GGA-PBEsol run on rhombohedral ordered In0.75Al0.25P(11-20) [R-3m], t_film = 7.6 Å finished: work function = 5.03 eV
GGA-PBEsol run on WC-type HfS [P-6m2] finished: E_form = -1.66 eV/atom
BEEF-vdW run on rhombohedral Zn2Pt3(10-11) [R-3m], t_film = 9.7 Å (remark: doubtful: it includes the strain energy of another functional's geometry) finished: γ_surf = 1.51 J/m^2
rVV10 run on PbBiO2F [P21/m], (100) surface, 12.3 Å film (remark: doubtful: it includes the strain energy of another functional's geometry) finished: γ_surf = 0.53 J/m^2
HSE run on BaCu3O4 [Cmmm], Rb substituting for Ba, 1 in 4 (remark: doubtful) finished: calculated widest band gap in the vicinity of the Fermi level = 1.986 eV, calculated energy separation between the highest filled and lowest empty states = 0.000 eV, net magnetic moment of the simulation cell (spin only) = 3 μ_B, largest on-site spin moment = 0.625 μ_B
TM run on cubic InTa4Se4S4(001) [F-43m], t_film = 5.2 Å (remark: doubtful: it includes the strain energy of another functional's geometry) finished: γ_surf = 0.53 J/m^2
GGA-PBEsol run on orthorhombic Cu2CaO3(100) [Pmmn], t_film = 8.1 Å finished: VBM depth below vacuum = 4.30 eV
GAM run on tetragonal cobalt distannide [I4/mcm] (remark: doubtful: it includes the strain energy of another functional's geometry) finished: E_form = -0.15 eV/atom
r²SCAN+D3(BJ) run on FrNa2AsS4 [I-42m], (100) surface, 10.8 Å film finished: calculated Eg^dir = 2.449 eV
HSE run on NbBC [P-6m2] finished: mean atomic volume = 9.1 Å^3/atom
PET-OMat-S (machine-learned potential) run on tetragonal Cu4Si(110) [I4/m], t_film = 4.0 Å finished: γ_surf = 1.66 J/m^2
r²SCAN run on monoclinic TiCsO6I [C2] (remark: doubtful) finished: orientationally averaged effective hole mass (harmonic average) = 2.557 m0
BLYP run on triclinic RuLaBa2O6 [P-1], Mn_Ru center, sublattice concentration 1/4 (remark: not the ground state; doubtful: it includes the strain energy of another functional's geometry) finished: energy of substitution = -1.34 eV
r²SCAN run on tetragonal Sn2Ni4Ca [I4/mcm], Fe_Ni center, sublattice concentration 1/16 finished: unit cell dimension a = 7.706 Å, c = 7.745 Å, mean dopant–neighbour distance over the 11 closest atoms = 2.711 Å, volume change per atom = 1.120 %
r²SCAN run on MnCuGa [P-62m], (10-10) surface, 8.1 Å film finished: work function = 4.42 eV
HSE run on monoclinic MoW3Ta2N6 [Cm], neutral W_Ta center (site 2 of 2), 36 atoms per supercell finished: DOS near EF (about ±0.4 eV) = 0.395 states/eV per atom
MS-PBEl run on monoclinic Zr5YN6(010) [C2/m], t_film = 9.7 Å finished: DOS near EF (about ±0.2 eV) = 0.328 states/eV per atom
r²SCAN run on triclinic Sn8AuAg19 [P1] finished: DOS near EF (about ±0.4 eV) = 0.295 states/eV per atom
r²SCAN+SOC run on orthorhombic Ge3Si6C [Imm2], neutral V_Ge center (site 3 of 3), 50-atom cell, chemical potentials of the pure elements (remark: doubtful: it includes the strain energy of another functional's geometry) finished: E_f = 2.31 eV
GGA-PBEsol run on triclinic PdBaI4O12 [P1], neutral V_O center (site 9 of 12), 36-atom cell, chemical potentials of the pure elements finished: E_f = 1.55 eV
TM run on LiScI4 [C2/m], sheet, 1 layer finished: VBM depth below vacuum = 6.21 eV
r²SCAN+rVV10 run on rhombohedral Sn4NiCo [R-3m] finished: DOS near EF (about ±0.2 eV) = 0.337 states/eV per atom
GGA-PBEsol run on GeO2 [Pna21], (010) surface, 14.3 Å film finished: VBM depth below vacuum = 7.93 eV
GGA-PBEsol run on hexagonal BiCuCa [P6_3mc] finished: E_form = -0.50 eV/atom